Simulation summary

ordered Cs$_{2}$PdTe$_{1.5}$Se$_{0.5}$ [Pm, No. 6] / HSE06 / arithmetic mean of the Voigt and Reuss shear moduli 5.63 GPa / VRH Young's modulus 15.55 GPa / polycrystalline Poisson's ratio ν (Hill average) 0.382 / polycrystalline longitudinal elastic wave velocity v$_{l}$ 2.338 km s⁻¹ / polycrystalline transverse sound velocity 1.022 km s⁻¹ / elastic-constant Debye temperature T$_{D}$ 102.9 K
Fr2Tl3I5 [C2/m] / PET-MAD-S 1.6 (machine-learned potential) / arithmetic mean of the Voigt and Reuss shear moduli 4.23 GPa / VRH Young's modulus 11.21 GPa / polycrystalline Poisson's ratio ν (Hill average) 0.324 / polycrystalline longitudinal elastic wave velocity v$_{l}$ 1.710 km s⁻¹ / polycrystalline transverse sound velocity 0.872 km s⁻¹ / elastic-constant Debye temperature T$_{D}$ 78.68 K
Ti$_{2}$Co$_{3}$Ir [Pmn2$_{1}$, No. 31] / MACE-MPA-0 (machine-learned potential) (remark: doubtful: it relaxed to a cell whose proportions differ from the given one's by over 8%) / arithmetic mean of the Voigt and Reuss shear moduli 57.75 GPa / VRH Young's modulus 158.4 GPa / max. Γ phonon freq. (computed cell) 261.6 1/cm / formation energy referenced to the Pnma phases of TiIr$_{2}$ and TiCo$_{2}$ -37.53 meV/atom / polycrystalline Poisson's ratio ν (Hill average) 0.371 / polycrystalline longitudinal elastic wave velocity v$_{l}$ 5.278 km s⁻¹
Hf2ZrS3Se3 [R3] / PET-OMat-S+D3(BJ) (machine-learned potential) / arithmetic mean of the Voigt and Reuss shear moduli 28.00 GPa / VRH Young's modulus 68.34 GPa / stiffness matrix element C11 126.2 GPa / stiffness matrix element C12 28.96 GPa / stiffness matrix element C13 12.07 GPa / stiffness matrix element C33 49.75 GPa
MgZr$_{3}$ [Fmmm, No. 69] / SevenNet-0 (machine-learned potential) / arithmetic mean of the Voigt and Reuss shear moduli 13.07 GPa / VRH Young's modulus 37.44 GPa / polycrystalline Poisson's ratio ν (Hill average) 0.433 / polycrystalline longitudinal elastic wave velocity v$_{l}$ 4.480 km s⁻¹ / polycrystalline transverse sound velocity 1.544 km s⁻¹ / elastic-constant Debye temperature T$_{D}$ 185.0 K
Pd$_{6}$NiIn$_{5}$ [Immm, No. 71] / PET-OMat-S (machine-learned potential) / arithmetic mean of the Voigt and Reuss shear moduli 24.10 GPa / VRH Young's modulus 67.51 GPa / polycrystalline Poisson's ratio ν (Hill average) 0.401 / polycrystalline longitudinal elastic wave velocity v$_{l}$ 3.777 km s⁻¹ / polycrystalline transverse sound velocity 1.537 km s⁻¹ / elastic-constant Debye temperature T$_{D}$ 200.5 K
Ta$_{5}$V$_{2}$C$_{7}$ [R-3m, No. 166] / MACE-MPA-0 (machine-learned potential) / arithmetic mean of the Voigt and Reuss shear moduli 201.0 GPa / VRH Young's modulus 503.4 GPa / stiffness matrix element C11 601.4 GPa / stiffness matrix element C12 194.8 GPa / stiffness matrix element C13 224.9 GPa / stiffness matrix element C33 559.1 GPa
Y$_{6}$Ni$_{6}$AlGa$_{2}$ [Immm, No. 71] / PET-OMat-S (machine-learned potential) / arithmetic mean of the Voigt and Reuss shear moduli 31.87 GPa / VRH Young's modulus 85.45 GPa / max. Γ phonon freq. (computed cell) 303.7 1/cm / formation energy referenced to the Immm phases of Y$_{2}$Ni$_{2}$Ga and Y$_{2}$Ni$_{2}$Al -0.214 meV/atom / polycrystalline Poisson's ratio ν (Hill average) 0.341 / polycrystalline longitudinal elastic wave velocity v$_{l}$ 4.599 km s⁻¹
Ta8Co [I4/mmm] / EAM (force field) / arithmetic mean of the Voigt and Reuss shear moduli 56.89 GPa / VRH Young's modulus 154.0 GPa / stiffness matrix element C11 207.0 GPa / stiffness matrix element C12 154.7 GPa / stiffness matrix element C13 153.8 GPa / stiffness matrix element C33 241.1 GPa
Mg4Hf2Zr2Cu3AgIn4 [Cmm2] / PET-OMAD-S (machine-learned potential) / arithmetic mean of the Voigt and Reuss shear moduli 27.28 GPa / VRH Young's modulus 74.09 GPa / max. Γ phonon freq. (computed cell) 260.0 1/cm / formation energy referenced to the P-43m phases of Mg$_{4}$Hf$_{4}$Cu$_{3}$AgIn$_{4}$ and Mg$_{4}$Zr$_{4}$Cu$_{3}$AgIn$_{4}$ -1.705 meV/atom / polycrystalline Poisson's ratio ν (Hill average) 0.358 / polycrystalline longitudinal elastic wave velocity v$_{l}$ 4.005 km s⁻¹
Pt$_{6}$Ni$_{5}$Al [C2/m, No. 12] / EAM (force field) / arithmetic mean of the Voigt and Reuss shear moduli 55.06 GPa / VRH Young's modulus 151.6 GPa / polycrystalline Poisson's ratio ν (Hill average) 0.377 / polycrystalline longitudinal elastic wave velocity v$_{l}$ 4.197 km s⁻¹ / polycrystalline transverse sound velocity 1.866 km s⁻¹ / elastic-constant Debye temperature T$_{D}$ 266.3 K
CdHg2Te3 [Pmm2] / PBEsol / arithmetic mean of the Voigt and Reuss shear moduli 13.89 GPa / VRH Young's modulus 37.52 GPa / polycrystalline Poisson's ratio ν (Hill average) 0.350
YSeF [P4/nmm, No. 129] / SevenNet-0 (machine-learned potential) / arithmetic mean of the Voigt and Reuss shear moduli 38.53 GPa / VRH Young's modulus 100.7 GPa / stiffness matrix element C11 138.4 GPa / stiffness matrix element C12 64.94 GPa / stiffness matrix element C13 64.48 GPa / stiffness matrix element C33 117.0 GPa
ordered LaP$_{0.2}$As$_{0.8}$ [Immm, No. 71] / PET-OMat-S (machine-learned potential) / arithmetic mean of the Voigt and Reuss shear moduli 36.93 GPa / VRH Young's modulus 92.94 GPa / polycrystalline Poisson's ratio ν (Hill average) 0.258 / polycrystalline longitudinal elastic wave velocity v$_{l}$ 4.417 km s⁻¹ / polycrystalline transverse sound velocity 2.521 km s⁻¹ / elastic-constant Debye temperature T$_{D}$ 270.6 K
normal spinel Mg$_{2}$SnO$_{4}$ / r2SCAN / arithmetic mean of the Voigt and Reuss shear moduli 74.34 GPa / VRH Young's modulus 193.2 GPa / stiffness matrix element C11 217.8 GPa / stiffness matrix element C12 132.1 GPa / stiffness matrix element C44 107.5 GPa / polycrystalline Poisson's ratio ν (Hill average) 0.300
TiTa$_{2}$Ru$_{4}$Al [P4/mmm, No. 123] / PET-MAD-S 1.6 (machine-learned potential) / arithmetic mean of the Voigt and Reuss shear moduli 98.29 GPa / VRH Young's modulus 249.8 GPa / stiffness matrix element C11 315.8 GPa / stiffness matrix element C12 127.3 GPa / stiffness matrix element C13 104.8 GPa / stiffness matrix element C33 330.4 GPa
ordered Rb$_{0.8}$K$_{0.2}$F [I4/m, No. 87] / PBEsol / arithmetic mean of the Voigt and Reuss shear moduli 15.03 GPa / VRH Young's modulus 38.55 GPa / stiffness matrix element C11 56.59 GPa / stiffness matrix element C12 18.41 GPa / stiffness matrix element C13 13.73 GPa
Sr$_{6}$ZrO$_{8}$ [Fm-3m, No. 225] / SOGGA11 / arithmetic mean of the Voigt and Reuss shear moduli 47.16 GPa / VRH Young's modulus 116.0 GPa / stiffness matrix element C11 127.2 GPa / stiffness matrix element C12 43.83 GPa / stiffness matrix element C44 51.22 GPa / polycrystalline Poisson's ratio ν (Hill average) 0.230
ordered Ta$_{0.5}$Nb$_{0.5}$WCo$_{6}$ [Fmm2, No. 42] / MACE-MPA-0 (machine-learned potential) / arithmetic mean of the Voigt and Reuss shear moduli 97.75 GPa / VRH Young's modulus 257.5 GPa / max. Γ phonon freq. (computed cell) 263.9 1/cm / formation energy referenced to the Pmm2 phases of TaWCo$_{6}$ and NbWCo$_{6}$ -0.698 meV/atom / polycrystalline Poisson's ratio ν (Hill average) 0.317 / polycrystalline longitudinal elastic wave velocity v$_{l}$ 5.587 km s⁻¹
ordered Cs$_{0.25}$Rb$_{0.25}$K$_{0.5}$CaSb [I4mm, No. 107] / PET-OMat-S (machine-learned potential) / arithmetic mean of the Voigt and Reuss shear moduli 8.60 GPa / VRH Young's modulus 22.25 GPa / max. Γ phonon freq. (computed cell) 218.0 1/cm / formation energy referenced to the P4mm phases of RbKCa$_{2}$Sb$_{2}$ and CsKCa$_{2}$Sb$_{2}$ 0.400 meV/atom / polycrystalline Poisson's ratio ν (Hill average) 0.294 / polycrystalline longitudinal elastic wave velocity v$_{l}$ 3.052 km s⁻¹
Ir$_{4}$RhAl$_{5}$ [P4/mmm, No. 123] / PET-OMat-S (machine-learned potential) / arithmetic mean of the Voigt and Reuss shear moduli 102.3 GPa / VRH Young's modulus 265.8 GPa / stiffness matrix element C11 326.6 GPa / stiffness matrix element C12 166.3 GPa / stiffness matrix element C13 169.0 GPa / stiffness matrix element C33 318.3 GPa
HfCo4As2 [P42/mnm] / PET-OMat-S (machine-learned potential) / arithmetic mean of the Voigt and Reuss shear moduli 74.71 GPa / VRH Young's modulus 196.4 GPa / stiffness matrix element C11 234.9 GPa / stiffness matrix element C12 152.2 GPa / stiffness matrix element C13 130.5 GPa / stiffness matrix element C33 294.4 GPa
Na$_{2}$AgCl$_{3}$ [C2/m, No. 12] / LDA / arithmetic mean of the Voigt and Reuss shear moduli 15.37 GPa / VRH Young's modulus 41.05 GPa / polycrystalline Poisson's ratio ν (Hill average) 0.335 / polycrystalline longitudinal elastic wave velocity v$_{l}$ 4.164 km s⁻¹ / polycrystalline transverse sound velocity 2.073 km s⁻¹ / elastic-constant Debye temperature T$_{D}$ 254.6 K
ZnMoO$_{4}$ [C2/m, No. 12] / PET-OMat-S (machine-learned potential) / arithmetic mean of the Voigt and Reuss shear moduli 26.33 GPa / VRH Young's modulus 71.94 GPa / polycrystalline Poisson's ratio ν (Hill average) 0.366
Mg2STe [I-42d] / HSE06 / arithmetic mean of the Voigt and Reuss shear moduli 16.94 GPa / VRH Young's modulus 45.51 GPa / stiffness matrix element C11 60.72 GPa / stiffness matrix element C12 40.96 GPa / stiffness matrix element C13 42.59 GPa / stiffness matrix element C33 62.61 GPa
Al$_{2}$B$_{6}$P$_{2}$Sb$_{5}$As [Cm, No. 8] / PET-MAD-S 1.6 (machine-learned potential) / arithmetic mean of the Voigt and Reuss shear moduli 59.74 GPa / VRH Young's modulus 146.7 GPa / max. Γ phonon freq. (computed cell) 663.7 1/cm / polycrystalline Poisson's ratio ν (Hill average) 0.228 / empirically estimated Vickers hardness 9.021 GPa / polycrystalline longitudinal elastic wave velocity v$_{l}$ 5.857 km s⁻¹
Mo$_{4}$W$_{2}$Si$_{3}$ [C2, No. 5] / PET-OMat-S (machine-learned potential) / arithmetic mean of the Voigt and Reuss shear moduli 40.64 GPa / VRH Young's modulus 111.6 GPa / max. Γ phonon freq. (computed cell) 447.0 1/cm / polycrystalline Poisson's ratio ν (Hill average) 0.373 / polycrystalline longitudinal elastic wave velocity v$_{l}$ 4.836 km s⁻¹ / polycrystalline transverse sound velocity 2.176 km s⁻¹
Ba$_{3}$In$_{2}$As$_{2}$P$_{2}$ [Cm, No. 8] / SevenNet-0 (machine-learned potential) / arithmetic mean of the Voigt and Reuss shear moduli 10.52 GPa / VRH Young's modulus 28.16 GPa / max. Γ phonon freq. (computed cell) 266.5 1/cm / formation energy referenced to the C2/m phases of Ba$_{3}$In$_{2}$As$_{4}$ and Ba$_{3}$In$_{2}$P$_{4}$ 2.304 meV/atom / polycrystalline Poisson's ratio ν (Hill average) 0.339 / polycrystalline longitudinal elastic wave velocity v$_{l}$ 2.938 km s⁻¹
ordered CsI$_{1.5}$Br$_{0.5}$ [Cm, No. 8] / PET-OMAD-S (machine-learned potential) / arithmetic mean of the Voigt and Reuss shear moduli 2.54 GPa / VRH Young's modulus 6.89 GPa / max. Γ phonon freq. (computed cell) 160.9 1/cm / polycrystalline Poisson's ratio ν (Hill average) 0.354 / polycrystalline longitudinal elastic wave velocity v$_{l}$ 1.702 km s⁻¹ / polycrystalline transverse sound velocity 0.810 km s⁻¹
EuMg$_{2}$SiGe [Cmcm, No. 63] / PET-OMat-S (machine-learned potential) / arithmetic mean of the Voigt and Reuss shear moduli 29.38 GPa / VRH Young's modulus 74.02 GPa / max. Γ phonon freq. (computed cell) 328.7 1/cm / formation energy referenced to the I4/mmm phases of EuMg$_{2}$Ge$_{2}$ and EuMg$_{2}$Si$_{2}$ 2.083 meV/atom / polycrystalline Poisson's ratio ν (Hill average) 0.260 / polycrystalline longitudinal elastic wave velocity v$_{l}$ 4.485 km s⁻¹
Cs$_{2}$SrPb$_{2}$Se$_{4}$ [C2/m, No. 12] / MACE-MPA-0 (machine-learned potential) / arithmetic mean of the Voigt and Reuss shear moduli 6.58 GPa / VRH Young's modulus 16.90 GPa / polycrystalline Poisson's ratio ν (Hill average) 0.283 / polycrystalline longitudinal elastic wave velocity v$_{l}$ 2.060 km s⁻¹ / polycrystalline transverse sound velocity 1.133 km s⁻¹ / elastic-constant Debye temperature T$_{D}$ 110.9 K
Mg8SeTe7 [Pmm2] / r2SCAN / arithmetic mean of the Voigt and Reuss shear moduli 14.08 GPa / VRH Young's modulus 37.67 GPa / polycrystalline Poisson's ratio ν (Hill average) 0.338 / polycrystalline longitudinal elastic wave velocity v$_{l}$ 3.941 km s⁻¹ / polycrystalline transverse sound velocity 1.952 km s⁻¹ / elastic-constant Debye temperature T$_{D}$ 203.9 K